{"compound": "glassy InGaZnO₄", "system": "Ga atom (bonded to 4 O; 2.87 Å from the defect) at an O vacancy (charge +2; the missing O was bonded to 1 Ga and 2 Zn; nearest metals Zn at 2.0 Å, Zn at 2.0 Å, Ga at 2.6 Å, Ga at 2.9 Å and In at 3.7 Å)", "method": "HSE06 on r2SCAN geometries", "remark": "such values missed their lab check; a learned potential made the glass; includes a lasting rearrangement of the glass", "quadrupole coupling C_Q of ⁷¹Ga [MHz]": -26.7}